DFT results

InAl7P5As3 in Cm, neutral Cu interstitial, 32-atom cell, from the pure elements
functional: DFT-HSE06
remark: doubtful: it includes the strain energy of another functional's geometry
formation energy: 2.09 eV

BiAsSe in Pnma, orthorhombic
functional: DFT-PBEsol
formation energy: -0.15 eV/atom

ZrCu2Zn in Fm-3m, cubic, neutral antisite Zr on the Zn sublattice, periodic cell with 32 atoms
functional: DFT-r2SCAN
mean outward displacement of first-shell atoms from the defect site: 0.028 Å
largest displacement of a host atom: 0.073 Å

CrMn2Si in Fm-3m, cubic
functional: DFT-HSE06
calculated band gap: 0.00 eV

Ti2V2CrC5 in R3m, rhombohedral, neutral antisite Ti on the vanadium sublattice (site 2 of 2), vs. pure elements, 40 atoms/cell
functional: MACE-MPA-0 (machine-learned potential)
formation energy: -1.00 eV

full-Heusler Ba2AuSb
functional: DFT-HSE06
mean atomic volume: 35.4 Å3/atom

NaAlP2Se6 in C2, monoclinic, two-dimensional crystal, 2-layer-thick film
functional: r2SCAN+D3(BJ)
ionization potential (IP): 6.33 eV

Ba3NiO4 in R-3c, rhombohedral, Se substitutional on O (next to 6 Ba), substitution level 1/16
functional: DFT-r2SCAN
lattice constant a: 8.030 Å
c: 16.73 Å
⟨d⟩ from the doped site to its 6 NNs: 3.034 Å
relative change in volume per atom: 5.600 %

NbPt6Ga in P4/mmm, tetragonal, neutral antisite Pt on the Ga sublattice, vs. pure elements, 32 atoms/cell
functional: PET-OMAD-S (machine-learned potential)
formation energy: 1.66 eV

BaSnPbTe3 in C2/m, monoclinic
functional: BLYP
CBM effective mass: 0.19 m_0

TaNiGa in F-43m, neutral Ta-on-Ga antisite, 24-atom cell, from the pure elements
functional: DFT-PBEsol
formation energy: 3.89 eV

TaNbVW in F-43m, cubic, (110)-oriented surface, slab thickness = 4.5 Å
functional: HISS+SOC
remark: doubtful: it includes the strain energy of another functional's geometry
specific surface energy: 2.96 J/m²

CaIrSn in P31m, trigonal, neutral missing Ir atom (next to 3 Ca and 6 Sn), vs. pure elements, 27 atoms/cell
functional: revTPSS
remark: doubtful: it includes the strain energy of another functional's geometry
formation energy: 1.49 eV

monoclinic InVO4 in C2/m, monoclinic, Zr substitutional on In (site 2 of 2), substitution level 1/4
functional: optB88-vdW
remark: doubtful: it includes the strain energy of another functional's geometry
ΔE_sub: -4.99 eV

stannite Cu2CdSiTe4 in I-42m, Fe substituting for Cu, 1 in 8
functional: DFT-r2SCAN
calculated widest DOS gap near the Fermi level EF: 0.277 eV
calculated E_LUMO − E_HOMO: 0.277 eV

Al3AsSb2 in I-4m2, tetragonal, neutral antisite Sb on the Al sublattice (next to 2 As and 2 Sb), vs. pure elements, 54 atoms/cell
functional: DFT-PBEsol
formation energy: 1.70 eV